DFT results

We ran hybrid DFT (HSE06) on tetragonal Zr$_2$FeNiSb$_2$ [I$\bar{4}$2d] and found that its calculated VBM–CBM gap is 0.95 eV.
We ran DFT (r2SCAN) on rhombohedral Yb$_3$Pt$_4$ [R$\bar{3}$] and found that its density is 15.48 g/cm³, its E$_{hull}$ (compound itself excluded from the hull) is 66 meV per atom, its cohesive energy is 5.22 eV/atom and its DOS at E$_F$ is 1.99 per eV per atom.
We ran r²SCAN+U fit to orders, mean field on orthorhombic VOF [Pmn2$_1$] and found that its mean-field Curie temperature from energy mapping is 474 K.
When Bi2TeSI2 [Pmn21] is calculated with HSE06+D3, the magnetic moment per atom is 0.00 μB/atom.
We ran hybrid DFT (HSE06) on hexagonal TlI [P6$_3$/mmc] and found that its calculated VBM–CBM gap is 2.52 eV. Experimentally, TlI (Cmcm) has a band gap of 2.8 eV.
We ran r²SCAN+rVV10 on monoclinic UO$_2$Cl$_2$·H$_2$O [P2$_1$/m] and found that its density is 4.44 g/cm³, its E$_{hull}$ (compound itself excluded from the hull) is 6 meV per atom and its cohesive energy is 4.78 eV/atom.
We ran DFT (r2SCAN) on cubic MnCo$_3$N [Pm$\bar{3}$m] and found that its largest local moment is 3.88 μB, its magnetization is 1.87 T, its absolute DOS spin polarization at E$_F$ is 15 % and its energy change from FM to the most stable non-FM ordering is 213.9 meV per magnetic atom.
We ran r²SCAN+rVV10 on orthorhombic TlFeI$_3$ [Pnma] and found that its magnetic moment per atom is 0.00 μB/atom.
We ran r²SCAN+rVV10 on orthorhombic TlHgSbTe$_3$ [Cmc2$_1$] and found that its calculated VBM–CBM gap is 0.39 eV.
We ran hybrid DFT (HSE06) on CsRbNa2O2 [P4/nmm] and found that its calculated VBM–CBM gap is 3.49 eV.
We ran DFT (r2SCAN) on TlSrPbTaO6 [P21] and found that its magnetic moment per atom is 0.00 μB/atom.
When tetragonal K$_2$MnPdF$_6$ [I4/mmm] is calculated with r²SCAN+U, the density is 3.90 g/cm³ and the E$_{hull}$ (compound itself excluded from the hull) is 52 meV per atom.
When RbS<sub>3</sub>Ta [Cmc2<sub>1</sub>] is calculated with DFT (r2SCAN), the E$_f$ is -1.34 eV/atom.
When Sr3Co2O5Cl2 [I4/mmm] is calculated with r²SCAN+U+rVV10, the density is 4.94 g/cm³.
We ran r²SCAN+rVV10 on tetragonal LiCrVF$_6$ [P4$_2$nm] and found that its average volume per atom is 10.9 Å3/atom.
When cubic Rb$_4$RuH$_6$ [Im$\bar{3}$m] is calculated with r²SCAN+rVV10, the E$_f$ is -0.20 eV/atom.
We ran DFT (r2SCAN) on hexagonal Cs$_2$KCd$_3$P$_3$ [P6$_3$/mcm] and found that its magnetic moment per atom is 0.00 μB/atom.
When TiSi2O6 [I-42d] is calculated with DFT (r2SCAN), the average volume per atom is 17.8 Å3/atom.
We ran hybrid DFT (HSE06) on trigonal ZrCu$_2$P$_2$ [P$\bar{3}$m1] and found that its bandgap calculated with the HSE06 hybrid functional is 0.00 eV.
When L10 NbIr is calculated with DFT (PBE), the bulk modulus B$_0$ is 260 GPa. In the lab, it shows a bulk modulus of 301 GPa (CuAu type).
When cubic RbRuBr$_3$ [Pm$\bar{3}$m] is calculated with r²SCAN+rVV10, the largest local moment is 1.60 μB.
When cubic MnCoIrSi [F$\bar{4}$3m] is calculated with DFT (r2SCAN), the magnetic moment per atom is 1.25 μB/atom.
We ran DFT (r2SCAN) on TaVBe4 [P-6m2] and found that its E$_f$ is -0.24 eV/atom.
When CeZn3Al6 [P-6m2] is calculated with DFT (r2SCAN), the density is 4.64 g/cm³, the cohesive energy is 3.15 eV/atom and the DOS at E$_F$ is 0.54 per eV per atom.
When RhO(OH) [Pmn21] is calculated with r²SCAN+D4, the calculated VBM–CBM gap is 1.39 eV.
When cubic RbCoCrF$_6$ [F$\bar{4}$3m] is calculated with DFT (r2SCAN), the density is 4.09 g/cm³ and the cohesive energy is 4.39 eV/atom.
We ran r²SCAN+U on monoclinic FePO$_4$ and found that its E$_f$ is -2.19 eV/atom. In the lab, FePO4 (heterosite, Pnma) shows a formation enthalpy of -299.6 kcal/mol.
We ran DFT (r2SCAN) on cubic Fe$_3$Ni$_{20}$B$_6$ [Fm$\bar{3}$m] (remark: the magnetic order is undecided) and found that its magnetic moment per atom is 0.51 μB/atom.
We ran r²SCAN+rVV10 on orthorhombic TlF$_3$ [Pnma] and found that its shear modulus G is 37 GPa and its Young's modulus is 97 GPa.
When monoclinic V$_3$O$_6$(AsO$_4$) [Pc] is calculated with r²SCAN+U, the magnetic moment per atom is 0.00 μB/atom.
When monoclinic Os$_3$Sb$_2$As$_4$ [P2$_1$] is calculated with hybrid DFT (HSE06), the calculated lowest direct bandgap is 1.43 eV.
We ran G₀W₀@r²SCAN on tetragonal YOCl [P4/nmm] and found that its offset of the lowest direct bandgap above the fundamental bandgap in one-shot GW before excitonic corrections is 0.03 eV.